Computed values

OH-covered a-SiO2 with 4.1 OH nm⁻², reaction O-H* + O-NbF4* → (O)2NbF3* + HF (later ligand exchange; following O-H* + NbF5 → O-NbF4* + HF; the grafted Nb is bonded to one O and one OH of the surface), 1.45 nm² supercell by transition-state theory on ωB97M-V//r2SCAN+rVV10 (remark: r2SCAN+rVV10 missed its lab check on barriers; a lower path may exist; one patch of a glass that a learned potential made; the products lie above the transition state; the saddle may be that of another motion) => common logarithm of the reaction rate constant over the barrier (s⁻¹) at T = 100 °C -1.5, common logarithm of the reaction rate constant over the barrier (s⁻¹) at T = 200 °C 1.7, common logarithm of the reaction rate constant over the barrier (s⁻¹) at T = 300 °C 3.8, common logarithm of the reaction rate constant over the barrier (s⁻¹) at T = 400 °C 5.3